DFT results

a shorted capacitor of wurtzite Al0.67Sc0.33N (0001) between Pt(111) electrodes, 8 cation planes thick, ordered alloy with zigzag chains of the rarer cation, fcc Pt strained to fit the film, abrupt single-domain model, with Mg in place of all the outermost cations at its top interface, polarized toward the top interface, polarity named as it started, planes counted from the interface that the polarization points away from
functional: r²SCAN+rVV10
remark: not checked against measurements; the film didn't stay uniform, so its phase and any polarization are only the starting ones
mean net Bader charge on the cations of cation layer 1: 2.24 e
mean net Bader charge on the cations of cation layer 2: 2.24 e
mean net Bader charge on the cations of cation layer 3: 2.24 e
mean net Bader charge on the cations of cation layer 4: 2.24 e
mean net Bader charge on the cations of cation layer 5: 2.24 e
mean net Bader charge on the cations of cation layer 6: 2.24 e

short-circuited Ag/BaTiO<sub>3</sub>/Ag heterostructure (tetragonal P4mm film, all layers (001)-oriented), 16 cation planes thick, ending in TiO2 below and BaO above, fcc Ag strained to fit the film, abrupt single-domain model, polarized toward the top interface, reached by spontaneous reversal from the opposite polarity, planes counted from the interface that the polarization points away from
functional: r²SCAN+rVV10
remark: not checked against measurements
mean net Bader charge on the cations of cation layer 1: 2.21 e
mean net Bader charge on the cations of cation layer 2: 1.56 e
mean net Bader charge on the cations of cation layer 3: 2.28 e
mean net Bader charge on the cations of cation layer 4: 1.56 e
mean net Bader charge on the cations of cation layer 5: 2.28 e
mean net Bader charge on the cations of cation layer 6: 1.56 e

short-circuited V/BaTiO<sub>3</sub>/V heterostructure (tetragonal P4mm film, all layers (001)-oriented), 17 cation planes thick, ending in TiO2, bcc V strained to fit the film, abrupt single-domain model, planes counted from the interface that the polarization points away from
functional: r²SCAN+rVV10
remark: not checked against measurements; the electrode is strained by up to 5.9%
mean net Bader charge on the cations of cation layer 1: 2.00 e
mean net Bader charge on the cations of cation layer 2: 1.57 e
mean net Bader charge on the cations of cation layer 3: 2.29 e
mean net Bader charge on the cations of cation layer 4: 1.56 e
mean net Bader charge on the cations of cation layer 5: 2.29 e
mean net Bader charge on the cations of cation layer 6: 1.56 e

short-circuited Pt/PbTiO<sub>3</sub>/Pt heterostructure (tetragonal P4mm film, all layers (001)-oriented), 17 cation planes thick, ending in PbO, at -2% biaxial strain, fcc Pt strained to fit the film, abrupt single-domain model, planes counted from the interface that the polarization points away from
functional: r²SCAN+rVV10
remark: not checked against measurements
mean net Bader charge on the cations of cation layer 1: 1.46 e
mean net Bader charge on the cations of cation layer 2: 2.27 e
mean net Bader charge on the cations of cation layer 3: 1.43 e
mean net Bader charge on the cations of cation layer 4: 2.27 e
mean net Bader charge on the cations of cation layer 5: 1.43 e
mean net Bader charge on the cations of cation layer 6: 2.27 e

wurtzite-phase Al<sub>0.67</sub>Sc<sub>0.33</sub>N (0001) layer between two grounded Ti-terminated TiN (111) contacts, 8 cation planes thick, ordered alloy with zigzag chains of the rarer cation, at +1% biaxial strain, rock-salt TiN strained to fit the film, abrupt single-domain model, planes counted from the interface that the polarization points away from
functional: r²SCAN+rVV10
remark: not checked against measurements
mean net Bader charge on the cations of cation layer 1: 2.14 e
mean net Bader charge on the cations of cation layer 2: 2.23 e
mean net Bader charge on the cations of cation layer 3: 2.23 e
mean net Bader charge on the cations of cation layer 4: 2.23 e
mean net Bader charge on the cations of cation layer 5: 2.23 e
mean net Bader charge on the cations of cation layer 6: 2.23 e

a shorted capacitor of tetragonal (P4mm) PbTiO3 (001) between SrO-ended SrVO3(001) electrodes, 17 cation planes thick, ending in TiO2, cubic perovskite SrVO3 strained to fit the film, abrupt single-domain model, planes counted from the interface that the polarization points away from
functional: r²SCAN+rVV10
remark: not checked against measurements
mean net Bader charge on the cations of cation layer 1: 2.30 e
mean net Bader charge on the cations of cation layer 2: 1.43 e
mean net Bader charge on the cations of cation layer 3: 2.31 e
mean net Bader charge on the cations of cation layer 4: 1.43 e
mean net Bader charge on the cations of cation layer 5: 2.31 e
mean net Bader charge on the cations of cation layer 6: 1.44 e

polar Pca2_1 Hf<sub>0.5</sub>Zr<sub>0.5</sub>O<sub>2</sub>(001) slab between the Ti faces of two TiC(111) electrodes shorted together, 8 cation planes thick, ordered alloy, rock-salt TiC strained to fit the film, abrupt single-domain model, polarization counted from cubic fluorite, planes counted from the interface that the polarization points away from
functional: r²SCAN+rVV10
remark: not checked against measurements; the film became distorted at an interface
mean net Bader charge on the cations of cation layer 1: 2.19 e
mean net Bader charge on the cations of cation layer 2: 2.67 e
mean net Bader charge on the cations of cation layer 3: 2.67 e
mean net Bader charge on the cations of cation layer 4: 2.67 e
mean net Bader charge on the cations of cation layer 5: 2.67 e
mean net Bader charge on the cations of cation layer 6: 2.63 e

shorted FeCAP made of (111)-oriented Pca21 Hf<sub>0.5</sub>Zr<sub>0.5</sub>O<sub>2</sub> and Ti(0001) electrodes, 6 cation planes thick, ordered alloy, hcp Ti strained to fit the film, abrupt single-domain model, polarization counted from cubic fluorite, planes counted from the interface that the polarization points away from
functional: r²SCAN+rVV10
remark: not checked against measurements; the electrode is strained by up to 7.9%; an electrode reconstructed
mean net Bader charge on the cations of cation layer 1: 2.42 e
mean net Bader charge on the cations of cation layer 2: 2.67 e
mean net Bader charge on the cations of cation layer 3: 2.67 e
mean net Bader charge on the cations of cation layer 4: 2.67 e
mean net Bader charge on the cations of cation layer 5: 2.67 e
mean net Bader charge on the cations of cation layer 6: 2.08 e

polar Pca2_1 Hf<sub>0.5</sub>Zr<sub>0.5</sub>O<sub>2</sub>(001) slab between the O faces of two RuO<sub>2</sub>(100) electrodes shorted together, 8 cation planes thick, ordered alloy, rutile RuO2 strained to fit the film, abrupt single-domain model, polarization counted from cubic fluorite, polarized from bottom to top, with one O moved from the film's outermost layer into the electrode at the top interface, one per 79 Å², neutral cell, planes counted from the interface that the polarization points away from
functional: r²SCAN+rVV10
remark: not checked against measurements; the moved atom left the layer that it was put in; the defect is spread over several sites; the film became distorted at an interface
mean net Bader charge on the cations of cation layer 1: 2.65 e
mean net Bader charge on the cations of cation layer 2: 2.67 e
mean net Bader charge on the cations of cation layer 3: 2.68 e
mean net Bader charge on the cations of cation layer 4: 2.67 e
mean net Bader charge on the cations of cation layer 5: 2.67 e
mean net Bader charge on the cations of cation layer 6: 2.67 e

wurtzite Al<sub>0.75</sub>Sc<sub>0.25</sub>N(0001) capacitor with short-circuited W(110) electrodes, 8 cation planes thick, ordered alloy with zigzag chains of the rarer cation, bcc W strained to fit the film, abrupt single-domain model, planes counted from the interface that the polarization points away from
functional: r²SCAN+rVV10
remark: not checked against measurements; the electrode is strained by up to 6.7%
mean net Bader charge on the cations of cation layer 1: 2.23 e
mean net Bader charge on the cations of cation layer 2: 2.26 e
mean net Bader charge on the cations of cation layer 3: 2.26 e
mean net Bader charge on the cations of cation layer 4: 2.26 e
mean net Bader charge on the cations of cation layer 5: 2.26 e
mean net Bader charge on the cations of cation layer 6: 2.26 e

wurtzite Al<sub>0.75</sub>Sc<sub>0.25</sub>N(0001) capacitor with Zr(0001) electrodes under short-circuit boundary conditions, 8 cation planes thick, ordered alloy with zigzag chains of the rarer cation, hcp Zr strained to fit the film, single domain, planes counted from the interface that the polarization points away from
functional: r²SCAN+rVV10
remark: not checked against measurements; an interface reacted
mean net Bader charge on the cations of cation layer 1: 1.18 e
mean net Bader charge on the cations of cation layer 2: 2.26 e
mean net Bader charge on the cations of cation layer 3: 2.26 e
mean net Bader charge on the cations of cation layer 4: 2.27 e
mean net Bader charge on the cations of cation layer 5: 2.26 e
mean net Bader charge on the cations of cation layer 6: 2.27 e

wurtzite-phase GaN (0001) layer between two grounded N-terminated ZrN (111) contacts, thickness: 8 cation planes, electrodes: ZrN (B1) strained to the film, model: abrupt single-domain, plane numbering: along P
functional: r²SCAN+rVV10
remark: not checked against measurements
mean net Bader charge on the cations of cation layer 1: 1.60 e
mean net Bader charge on the cations of cation layer 2: 1.60 e
mean net Bader charge on the cations of cation layer 3: 1.62 e
mean net Bader charge on the cations of cation layer 4: 1.62 e
mean net Bader charge on the cations of cation layer 5: 1.62 e
mean net Bader charge on the cations of cation layer 6: 1.62 e

a shorted capacitor of wurtzite ZnO (0001) between Pt(111) electrodes, 8 cation planes thick, fcc Pt strained to fit the film, abrupt single-domain model, planes counted from the interface that the polarization points away from
functional: r²SCAN+rVV10
remark: not checked against measurements
mean net Bader charge on the cations of cation layer 1: 1.26 e
mean net Bader charge on the cations of cation layer 2: 1.26 e
mean net Bader charge on the cations of cation layer 3: 1.27 e
mean net Bader charge on the cations of cation layer 4: 1.27 e
mean net Bader charge on the cations of cation layer 5: 1.27 e
mean net Bader charge on the cations of cation layer 6: 1.27 e

shorted FeCAP made of (001)-oriented Pca21 Hf<sub>0.5</sub>Zr<sub>0.5</sub>O<sub>2</sub> and Mo(110) electrodes, 8 cation planes thick, ordered alloy, bcc Mo strained to fit the film, abrupt single-domain model, polarization counted from cubic fluorite, with 1/2 F added for each outermost cation at its top interface, polarized toward the top interface, planes counted from the interface that the polarization points away from
functional: r²SCAN+rVV10
remark: not checked against measurements
mean net Bader charge on the cations of cation layer 1: 2.45 e
mean net Bader charge on the cations of cation layer 2: 2.67 e
mean net Bader charge on the cations of cation layer 3: 2.67 e
mean net Bader charge on the cations of cation layer 4: 2.67 e
mean net Bader charge on the cations of cation layer 5: 2.67 e
mean net Bader charge on the cations of cation layer 6: 2.67 e

BaTiO<sub>3</sub>(001) thin-film capacitor (polar tetragonal P4mm phase) with Co-terminated CoAl(001) electrodes at zero bias (short circuit), 17 cation-containing layers counted from one interface to the other in the polarization direction, TiO<sub>2</sub> facing the electrodes, CoAl of CsCl type strained into registry with the film, atomically abrupt, monodomain
functional: r²SCAN+rVV10
remark: not checked against measurements
mean net Bader charge on the cations of cation layer 1: 2.14 e
mean net Bader charge on the cations of cation layer 2: 1.57 e
mean net Bader charge on the cations of cation layer 3: 2.30 e
mean net Bader charge on the cations of cation layer 4: 1.56 e
mean net Bader charge on the cations of cation layer 5: 2.30 e
mean net Bader charge on the cations of cation layer 6: 1.56 e

wurtzite-phase ZnO (0001) layer between two grounded Si-terminated CoSi<sub>2</sub> (111) contacts, 8 cation planes thick, fluorite-type CoSi2 strained to fit the film, abrupt single-domain model, planes counted from the interface that the polarization points away from
functional: r²SCAN+rVV10
remark: not checked against measurements; an electrode reconstructed
mean net Bader charge on the cations of cation layer 1: 1.24 e
mean net Bader charge on the cations of cation layer 2: 1.24 e
mean net Bader charge on the cations of cation layer 3: 1.26 e
mean net Bader charge on the cations of cation layer 4: 1.26 e
mean net Bader charge on the cations of cation layer 5: 1.26 e
mean net Bader charge on the cations of cation layer 6: 1.26 e

P4mm PbTiO<sub>3</sub>(001) ferroelectric capacitor with RuO<sub>2</sub>-terminated SrRuO<sub>3</sub>(001) top and bottom electrodes in short circuit, 17 cation planes thick, ending in PbO, cubic perovskite SrRuO3 strained to fit the film, abrupt single-domain model, with Ba in place of all the outermost cations at its top interface, polarized toward the top interface, planes counted from the interface that the polarization points away from
functional: r²SCAN+rVV10
remark: not checked against measurements
mean net Bader charge on the cations of cation layer 1: 1.45 e
mean net Bader charge on the cations of cation layer 2: 2.31 e
mean net Bader charge on the cations of cation layer 3: 1.44 e
mean net Bader charge on the cations of cation layer 4: 2.32 e
mean net Bader charge on the cations of cation layer 5: 1.44 e
mean net Bader charge on the cations of cation layer 6: 2.32 e

a shorted capacitor of polar (Pca21) Hf0.5Zr0.5O2 (001) between W(110) electrodes, 8 cation planes thick, ordered alloy, bcc W strained to fit the film, abrupt single-domain model, polarization counted from cubic fluorite, with 1/6 O added for each outermost cation at its top interface, polarized toward the top interface, planes counted from the interface that the polarization points away from
functional: r²SCAN+rVV10
remark: not checked against measurements
mean net Bader charge on the cations of cation layer 1: 2.45 e
mean net Bader charge on the cations of cation layer 2: 2.67 e
mean net Bader charge on the cations of cation layer 3: 2.67 e
mean net Bader charge on the cations of cation layer 4: 2.67 e
mean net Bader charge on the cations of cation layer 5: 2.67 e
mean net Bader charge on the cations of cation layer 6: 2.67 e

shorted FeCAP made of (111)-oriented Pca21 ZrO<sub>2</sub> and Ru(0001) electrodes, 4 cation planes thick, hcp Ru strained to fit the film, abrupt single-domain model, polarization counted from cubic fluorite, planes counted from the interface that the polarization points away from
functional: r²SCAN+rVV10
remark: not checked against measurements
mean net Bader charge on the cations of cation layer 1: 2.58 e
mean net Bader charge on the cations of cation layer 2: 2.68 e
mean net Bader charge on the cations of cation layer 3: 2.68 e
mean net Bader charge on the cations of cation layer 4: 2.52 e

a shorted capacitor of polar (Pca21) Hf0.5Zr0.5O2 (001) between Ta-ended TaN(111) electrodes, 8 cation planes thick, ordered alloy, rock-salt TaN strained to fit the film, abrupt single-domain model, polarization counted from cubic fluorite, polarized from bottom to top, with one O moved from the film's outermost layer into the electrode at the top interface, one per 79 Å², neutral cell, planes counted from the interface that the polarization points away from
functional: r²SCAN+rVV10
remark: not checked against measurements; an electrode reconstructed; the vacancy moved or changed its form; the defect is spread over several sites
mean net Bader charge on the cations of cation layer 1: 2.32 e
mean net Bader charge on the cations of cation layer 2: 2.66 e
mean net Bader charge on the cations of cation layer 3: 2.67 e
mean net Bader charge on the cations of cation layer 4: 2.67 e
mean net Bader charge on the cations of cation layer 5: 2.67 e
mean net Bader charge on the cations of cation layer 6: 2.67 e

wurtzite Al<sub>0.67</sub>Sc<sub>0.33</sub>N(0001) capacitor with short-circuited Al(111) electrodes, 6 cation layers thick, ordered alloy with zigzag minority-cation chains, fcc Al strained to match the film, abrupt interfaces, single domain, layers numbered from the interface the polarization points away from
functional: r²SCAN+rVV10
remark: not checked against measurements; an electrode reconstructed
mean net Bader charge on the cations of cation layer 1: 2.22 e
mean net Bader charge on the cations of cation layer 2: 2.23 e
mean net Bader charge on the cations of cation layer 3: 2.22 e
mean net Bader charge on the cations of cation layer 4: 2.23 e
mean net Bader charge on the cations of cation layer 5: 2.23 e
mean net Bader charge on the cations of cation layer 6: 2.05 e

shorted FeCAP made of (111)-oriented Pca21 Hf<sub>0.5</sub>Zr<sub>0.5</sub>O<sub>2</sub> and Ru(0001) electrodes, 6 cation planes thick, ordered alloy, hcp Ru strained to fit the film, abrupt single-domain model, polarization counted from cubic fluorite, with 1/2 N added for each outermost cation at its top interface, polarized toward the top interface, planes counted from the interface that the polarization points away from
functional: r²SCAN+rVV10
remark: not checked against measurements
mean net Bader charge on the cations of cation layer 1: 2.57 e
mean net Bader charge on the cations of cation layer 2: 2.67 e
mean net Bader charge on the cations of cation layer 3: 2.67 e
mean net Bader charge on the cations of cation layer 4: 2.67 e
mean net Bader charge on the cations of cation layer 5: 2.67 e
mean net Bader charge on the cations of cation layer 6: 2.58 e

a shorted capacitor of tetragonal (P4mm) BaTiO3 (001) between Al(001) electrodes, 17 cation planes thick, ending in BaO, fcc Al strained to fit the film, abrupt single-domain model, planes counted from the interface that the polarization points away from
functional: r²SCAN+rVV10
remark: not checked against measurements; an electrode reconstructed
mean net Bader charge on the cations of cation layer 1: 1.48 e
mean net Bader charge on the cations of cation layer 2: 2.22 e
mean net Bader charge on the cations of cation layer 3: 1.56 e
mean net Bader charge on the cations of cation layer 4: 2.26 e
mean net Bader charge on the cations of cation layer 5: 1.56 e
mean net Bader charge on the cations of cation layer 6: 2.27 e

polar Pca2_1 Hf<sub>0.5</sub>Zr<sub>0.5</sub>O<sub>2</sub>(001) slab between the Ti faces of two TiN(111) electrodes shorted together, 8 cation planes thick, ordered alloy, rock-salt TiN strained to fit the film, abrupt single-domain model, polarization counted from cubic fluorite, polarized from bottom to top, with one O vacancy between cation planes 3 and 4 from the bottom, on a site that is fourfold in the bulk, one per 79 Å², neutral cell, planes counted from the interface that the polarization points away from
functional: r²SCAN+rVV10
remark: not checked against measurements; the film became distorted at an interface
mean net Bader charge on the cations of cation layer 1: 2.19 e
mean net Bader charge on the cations of cation layer 2: 2.67 e
mean net Bader charge on the cations of cation layer 3: 2.55 e
mean net Bader charge on the cations of cation layer 4: 2.59 e
mean net Bader charge on the cations of cation layer 5: 2.67 e
mean net Bader charge on the cations of cation layer 6: 2.63 e

TiN(111)/t-ZrO<sub>2</sub>(100)/TiN(111) capacitor (P42/nmc film, Ti-terminated electrodes) under short-circuit boundary conditions, 8 cation planes thick, clamped to the polar phase's lattice, pseudocubic indices, fourfold axis in the plane along the polar phase's long axis, rock-salt TiN strained to fit the film, abrupt single-domain model, planes counted from an interface, mean of both sides
functional: r²SCAN+rVV10
remark: not checked against measurements
mean net Bader charge on the cations of cation layer 1: 2.03 e
mean net Bader charge on the cations of cation layer 2: 2.67 e
mean net Bader charge on the cations of cation layer 3: 2.68 e
mean net Bader charge on the cations of cation layer 4: 2.68 e

a shorted capacitor of tetragonal (P4mm) PbTiO3 (001) between Pd(001) electrodes, 16 cation planes thick, ending in TiO2 below and PbO above, fcc Pd strained to fit the film, abrupt single-domain model, polarized toward the top interface, planes counted from the interface that the polarization points away from
functional: r²SCAN+rVV10
remark: not checked against measurements
mean net Bader charge on the cations of cation layer 1: 2.23 e
mean net Bader charge on the cations of cation layer 2: 1.43 e
mean net Bader charge on the cations of cation layer 3: 2.29 e
mean net Bader charge on the cations of cation layer 4: 1.43 e
mean net Bader charge on the cations of cation layer 5: 2.29 e
mean net Bader charge on the cations of cation layer 6: 1.43 e

wurtzite-phase AlN (0001) layer between two grounded O-terminated RuO<sub>2</sub> (101) contacts, 8 cation planes thick, rutile RuO2 strained to fit the film, single domain, planes counted from the interface that the polarization points away from
functional: r²SCAN+rVV10
remark: not checked against measurements; an electrode reconstructed; an interface reacted
mean net Bader charge on the cations of cation layer 1: 2.42 e
mean net Bader charge on the cations of cation layer 2: 2.40 e
mean net Bader charge on the cations of cation layer 3: 2.40 e
mean net Bader charge on the cations of cation layer 4: 2.40 e
mean net Bader charge on the cations of cation layer 5: 2.40 e
mean net Bader charge on the cations of cation layer 6: 2.40 e

short-circuited MIM structure (insulator: wurtzite AlN(0001), electrodes: NiSi<sub>2</sub>(110)), 8 cation planes thick, fluorite-type NiSi2 strained to fit the film, abrupt single-domain model, planes counted from the interface that the polarization points away from
functional: r²SCAN+rVV10
remark: not checked against measurements; an electrode reconstructed
mean net Bader charge on the cations of cation layer 1: 2.39 e
mean net Bader charge on the cations of cation layer 2: 2.40 e
mean net Bader charge on the cations of cation layer 3: 2.40 e
mean net Bader charge on the cations of cation layer 4: 2.40 e
mean net Bader charge on the cations of cation layer 5: 2.40 e
mean net Bader charge on the cations of cation layer 6: 2.40 e

polar Pca2_1 HfO<sub>2</sub>(111) slab between the N faces of two MoN(0001) electrodes shorted together, 6-cation-layer film, MoN (NiAs structure) strained to the film lattice, abrupt monodomain model, polarization referenced to the cubic fluorite phase and pointing from the first layer to the last
functional: r²SCAN+rVV10
remark: not checked against measurements; the electrode is strained by up to 5.9%; an electrode reconstructed
mean net Bader charge on the cations of cation layer 1: 2.65 e
mean net Bader charge on the cations of cation layer 2: 2.66 e
mean net Bader charge on the cations of cation layer 3: 2.66 e
mean net Bader charge on the cations of cation layer 4: 2.66 e
mean net Bader charge on the cations of cation layer 5: 2.66 e
mean net Bader charge on the cations of cation layer 6: 2.63 e

a shorted capacitor of tetragonal (P4mm) KNbO3 (001) between Ag(001) electrodes, 16 cation planes thick, ending in NbO2 below and KO above, fcc Ag strained to fit the film, abrupt single-domain model, polarized toward the top interface, reached by spontaneous reversal from the opposite polarity, planes counted from the interface that the polarization points away from
functional: r²SCAN+rVV10
remark: not checked against measurements
mean net Bader charge on the cations of cation layer 1: 2.68 e
mean net Bader charge on the cations of cation layer 2: 0.84 e
mean net Bader charge on the cations of cation layer 3: 2.80 e
mean net Bader charge on the cations of cation layer 4: 0.83 e
mean net Bader charge on the cations of cation layer 5: 2.82 e
mean net Bader charge on the cations of cation layer 6: 0.83 e

PbTiO<sub>3</sub>(001) thin-film capacitor (polar tetragonal P4mm phase) with Co-terminated CoAl(001) electrodes at zero bias (short circuit), 17 cation-containing layers counted from one interface to the other in the polarization direction, TiO<sub>2</sub> facing the electrodes, CoAl of CsCl type strained into registry with the film, atomically abrupt, monodomain
functional: r²SCAN+rVV10
remark: not checked against measurements
mean net Bader charge on the cations of cation layer 1: 2.21 e
mean net Bader charge on the cations of cation layer 2: 1.44 e
mean net Bader charge on the cations of cation layer 3: 2.30 e
mean net Bader charge on the cations of cation layer 4: 1.43 e
mean net Bader charge on the cations of cation layer 5: 2.30 e
mean net Bader charge on the cations of cation layer 6: 1.43 e

a shorted capacitor of polar (Pca21) ZrO2 (001) between C-ended TaC(111) electrodes, 8 cation planes thick, rock-salt TaC strained to fit the film, abrupt single-domain model, polarization counted from cubic fluorite, planes counted from the interface that the polarization points away from
functional: r²SCAN+rVV10
remark: not checked against measurements; an electrode reconstructed
mean net Bader charge on the cations of cation layer 1: 2.59 e
mean net Bader charge on the cations of cation layer 2: 2.68 e
mean net Bader charge on the cations of cation layer 3: 2.68 e
mean net Bader charge on the cations of cation layer 4: 2.68 e
mean net Bader charge on the cations of cation layer 5: 2.68 e
mean net Bader charge on the cations of cation layer 6: 2.68 e